Calculated properties

When P at the Ta-terminated Cu(111)/B1-TaN(111) coincidence interface (on the most loosely packed Cu site, 0.72 nm²/solute, 13:9 matched surface cells, rotated 13.9°, TaN strained by -2.3%/-2.3%) is calculated with DFT-r2SCAN (remark: not checked against measurements; an idealized interface, with no sites tried inside the TaN; the partner has distorted), the segregation energy relative to a substitutional site in bulk Cu (negative = favorable segregation) is -0.52 eV.